Calculated properties

formula & system & functional & remark & result \\
\hline
bare Ge(100) p(2×2) surface with tilted dimers & surface Ge atom (bonded to 4 Ge; 1.6 Å below the surface's top heavy atom; one of 8 alike) & PBEsol ΔSCF on r2SCAN+rVV10 geometries & a 3p hole stands in for the 3d one & E_B(Ge 3d5/2) (E_vac = 0, calibrated to one experimental line) 33.69 eV; Ge 3d5/2 core-level shift with respect to the substrate line -0.13 eV \\
Si0.5Ge0.5(100) with all dimers as OH–Si–Ge–H, alternating in orientation along the row & surface Ge atom (bonded to H and 2 Ge, and to C of the adsorbate; 1.4 Å below the adsorbate-free surface's top heavy atom) beside reacted CO2 (inserted into a surface Ge-Si bond), adsorbate coverage of 0.82 per nm² & HSE06 ΔSCF on r2SCAN+rVV10 geometries & one random arrangement of the alloy; a 3p hole stands in for the 3d one; other products may be lower & Ge 3d5/2 XPS binding energy referred to the vacuum level of the surface before adsorption and calibrated to a single measured peak 33.96 eV; Ge 3d5/2 core-level shift with respect to the substrate line 0.53 eV \\
hydroxylated α-Al2O3(0001) surface with 15.3 bridging OH groups per nm² & Ge atom (bonded to 2 H, and to O of the surface) of intact adsorbed GeH2, adsorbate coverage of 0.73 per nm² & r2SCAN ΔSCF on r2SCAN+rVV10 geometries & its lab check passed, but had no case like this; a 3p hole stands in for the 3d one & Ge 3d5/2 XPS binding energy referred to the vacuum level of the surface before adsorption and calibrated to a single measured peak 34.01 eV \\
clean Cu(111) & Ge atom (bonded to 4 F, and to Cu of the surface) of intact adsorbed GeF4, adsorbate coverage of 1.14 per nm² & PBEsol ΔSCF on r2SCAN+rVV10 geometries & its lab check passed, but had no case like this; a 3p hole stands in for the 3d one; at best metastable, as a reacted form is lower & binding energy E_b of the germanium 3d5/2 level with respect to the Fermi energy after calibration to one experimental line 29.98 eV \\
Ru(0001), with a quarter layer of O in hcp hollows (2×2) & Ge atom (in Cl2Ge; bonded to 2 Cl, and to O and Ru of the surface) of reacted GeCl4 (split into Cl2Ge (on O and Ru) and 2 × Cl (on Ru)), coverage 0.99 per nm² & r2SCAN ΔSCF on r2SCAN+rVV10 geometries & its lab check passed, but had no case like this; a 3p hole stands in for the 3d one; other products may be lower & binding energy E_b of the germanium 3d5/2 level with respect to the Fermi energy after calibration to one experimental line 30.07 eV \\
0.5 ML O(3-fold hollow)/Mo(110)-(2×1) & Ge atom (in GeH3; bonded to 3 H, and to 3 Mo of the surface) of reacted GeH4 (split into GeH3 (on Mo) and H (on Mo)), adsorbate coverage of 0.89 per nm² & r2SCAN ΔSCF on r2SCAN+rVV10 geometries & its lab check passed, but had no case like this; a 3p hole stands in for the 3d one; other products may be lower & binding energy E_b of the germanium 3d5/2 level with respect to the Fermi energy after calibration to one experimental line 29.17 eV \\
Ir(111), with a quarter layer of O in fcc hollows (2×2) & Ge atom (in ClGe; bonded to Cl, and to 3 Ir of the surface) of reacted GeCl4 (split into ClGe (on Ir) and 3 × Cl (on Ir)), coverage 0.98 per nm² & r2SCAN ΔSCF on r2SCAN+rVV10 geometries & its lab check passed, but had no case like this; a 3p hole stands in for the 3d one; other products may be lower & binding energy E_b of the germanium 3d5/2 level with respect to the Fermi energy after calibration to one experimental line 29.53 eV \\